DFT results

According to r²SCAN with a full core hole, an O atom (neighbours Ga at 1.79 Å (which has 4 O), Zn at 1.91 Å (4 O), Zn at 1.93 Å (4 O)) in amorphous InGaZnO4 (defect-free, quenched sample 5, 1 eV broadening, energy scale calibrated to ZnO's measured peak) (remark: not checked against measurements; a learned potential made the glass) has a peak absorption cross section at the oxygen K edge (1st peak out of 2) of 1.02 Mb and a X-ray absorption cross-section σ at the 2nd of 2 O K-edge peaks of 1.06 Mb.